Computed values

Within DD-PBE0 on HSE06 geometries, Be on Al's site next to Y on Al's site in wurtzite AlN [P63mc] (charge 0, spin 1/2, about C1 symmetry, nucleus: N with 1 Be at 1.79 Å and 3 Al at 1.88 to 1.89 Å, 2.61 Å from the atom with the most spin) is found to have an a_iso(¹⁴N) of 17.2 MHz, a nitrogen-14 anisotropic hyperfine parameter (A∥ − a)/2 of 8.21 MHz, a ¹⁴N nuclear quadrupole coupling constant of 1.14 MHz and a net unpaired spin inside the atomic Voronoi polyhedron of 0.156 electrons.